Cu2InAlS4 (space group Fmm2) | HSE | optical transition energy (median) 7.056 eV
YRu₂GeSi(1 0 0) (space group I4mm, tetragonal), 8.3 Å slab | HSE | work function φ 4.44 eV
NiC₄N₂H₈O₄ (space group C2/m, monoclinic), nanosheet, 1-layer-thick film | HSEsol | harmonic mean of the directional hole effective masses 0.948 mₑ | highest spin magnetic moment among all atomic sites 1.722 μB
Na₆TeSeH₂ (space group Fm3̄m, cubic) | OFR2 | harmonic mean of the directional hole effective masses 0.982 mₑ | ΔH_mix relative to Na₃TeH (Pm3̄m) and Na₃SeH (Pm3̄m) 8.090 meV/atom
Mo₂Se₃Te (space group Imm2, orthorhombic) | r2SCAN+rVV10 | a-axis lattice constant 3.364 angstrom | cell parameter along the b axis 27.06 angstrom | cell parameter along the c axis 5.817 angstrom
Cs₂NaScH₆, film with its surfaces parallel to the (110) planes, thickness ~9 Å, I replacing the outermost H atoms | mBEEF | work function φ 3.17 eV
BaSr₈Ca₄, film with its surfaces parallel to the (100) planes, ~7 Å thick, indexed on the ordered crystal's axes, outermost Ca replaced by Na | GGA-PBEsol (remark: doubtful) | near-Fermi-level density of states (DOS, window half-width ≈ 0.2 eV) 1.058 states/eV per atom
Ti2AlC MAX phase (space group P63/mmc), Cd substituting for Ti, 1 in 16 | r²SCAN | substitution energy E_sub 3.82 eV
Ta₃Mo(1 0 0) (space group I4/mmm, tetragonal), 4.6 Å slab | GGA-PBEsol | near-Fermi-level density of states (DOS, window half-width ≈ 0.2 eV) 1.377 states/eV per atom
MgCu₂SiS₂Te₂ (space group Fmm2, orthorhombic) | MACE-MPA-0 (machine-learned potential) | ΔEf -0.46 eV per atom
C15 ZrCo₂ (space group Fd3̄m, cubic) | GGA-PBEsol | near-Fermi-level density of states (DOS, window half-width ≈ 0.4 eV) 1.243 states/eV per atom
CaAu₂Al (space group Pnma, orthorhombic), In dopant on an Al site, 1 out of 8 | HISS | near-Fermi-level density of states (DOS, window half-width ≈ 0.4 eV) 0.260 states/eV per atom
Au₂CuIn (space group I4/mmm, tetragonal) | r²SCAN | near-Fermi-level density of states (DOS, window half-width ≈ 0.2 eV) 0.265 states/eV per atom | Fermi-surface average of vF 13.94 10⁵ m/s
CuBiO₂ (space group C2/m, monoclinic) | GGA-PBEsol | calculated band gap 0.61 eV
PbFCl-type CaHCl (space group P4/nmm), Br substituting for Cl, 1 in 16 | r2SCAN+D3(BJ)-ATM | substitution energy E_sub 0.57 eV
PdGeSe4 (space group P-1), Ga substituting for Ge, 1 in 6 | HISS | near-Fermi-level density of states (DOS, window half-width ≈ 0.4 eV) 0.158 states/eV per atom
Ni₈Sn₂Sb (space group Immm, orthorhombic), neutral vacant Ni site (10-fold site), simulation box of 33 atoms | BEEF-vdW | near-Fermi-level density of states (DOS, window half-width ≈ 0.4 eV) 0.782 states/eV per atom
CdAs₂(1 0 0) (space group P4₁2₁2, tetragonal), 8.4 Å slab | mTASK | IP 4.27 eV
cubic Li₂S(1 1 0), 22.1 Å slab | HSE06@PBE | calculated band gap 4.42 eV
SnGe₃O₈ (space group C2, monoclinic), Bi dopant on a Ge site (site 2 of 2), 1 out of 6 | r2SCAN+D3(BJ)-ATM (remark: doubtful: it includes the strain energy of another functional's geometry) | substitution energy E_sub 3.58 eV
MnPt₂Ni₉, film with its surfaces parallel to the (0001) planes, ~12 Å thick ({111} of the parent cubic lattice), outermost Ni replaced by Pd | HSE (remark: doubtful) | work function φ 4.87 eV
Y₂CuGeBi (space group P6₃/mmc, hexagonal), neutral Bi-on-Cu antisite defect, 30-atom cell, chemical potentials of the pure elements | MACE-MPA-0 (machine-learned potential) | energy of formation 1.59 eV
Na₃TeH (space group P6₃/mmc, hexagonal), P dopant on a Te site, 1 out of 6 | mBJ | total spin moment per cell 1 μB | highest spin magnetic moment among all atomic sites 0.380 μB
Y₂Rh₃Si (space group P6₃/mmc, hexagonal), neutral Rh-on-Y antisite defect, 36-atom cell, chemical potentials of the pure elements | vdW-DF-C09 (remark: doubtful: it includes the strain energy of another functional's geometry) | energy of formation 1.96 eV
Ta₂AuAl (space group I4/mmm, tetragonal) | PET-MAD-S 1.6 (machine-learned potential) | ΔEf -0.26 eV per atom
FrICl2 (space group R-3m) | GGA-PBEsol | elastic modulus C13 5.39 GPa | elastic modulus C33 27.33 GPa | elastic modulus C44 5.70 GPa | polycrystalline Poisson's ratio ν (Hill average) 0.271 | polycrystalline P-wave velocity 2.038 km/s | aggregate shear-wave velocity VS 1.142 km/s
PtNi₅(101̄0) (space group P3̄m1, trigonal), 4.4 Å slab | GGA-PBEsol | work function φ 5.06 eV
Ir₃CuAl₄(1 1 0) (space group P4/mmm, tetragonal), 4.2 Å slab | GGA-PBEsol | work function φ 4.98 eV
Zr₃Ta₂C₅(1 0 0) (space group C2/m, monoclinic), 14.0 Å slab | HSE | work function φ 4.67 eV
ScZr4In (space group C2/m), Hf substituting for Sc, 1 in 6 | LDA (remark: doubtful: it includes the strain energy of another functional's geometry) | substitution energy E_sub 0.32 eV
TiTa₂W₃ (space group P4/mmm, tetragonal), Hf dopant on a Ta site, 1 out of 8 | r²SCAN | near-Fermi-level density of states (DOS, window half-width ≈ 0.4 eV) 1.081 states/eV per atom
Nb₃WC₄(112̄0) (space group R3̄m, rhombohedral), 7.8 Å slab | GGA-PBEsol | work function φ 4.10 eV